Simulation summary

| formula | case | method | remark | result |
|---|---|---|---|---|
| gaseous Mo(NtBu)(OH)2 | name: (tert-butylimido)dihydroxomolybdenum | ωB97M-V without VV10//ωB97X-D3(BJ) | a ground state's spin is unsure | μ 2.22 D |
| ZnO | Va(O), charge +1, spin 1/2, about C3v symmetry, nucleus: Zn with 4 O at 1.96 to 2.00 Å, 3.17 Å from the atom with the most spin, mean of 6 alike | DD-PBE0 on HSE06 geometries | this charge is never the stable one | quadrupole coupling constant of ⁶⁷Zn 4.37 MHz; atomic spin population (Voronoi partitioning) 0.002 electrons |